Crystal	Symmetry	Method	Principal component of the electric field gradient at the aluminum nucleus [10²¹ V/m²]	Al quadrupolar asymmetry parameter η_Q	C_Q(²⁷Al) [MHz]
AlBa2	#12	r²SCAN	-0.41	0.84	1.44
Al2Ba3Si3	#63	r²SCAN	-0.80	0.96	2.84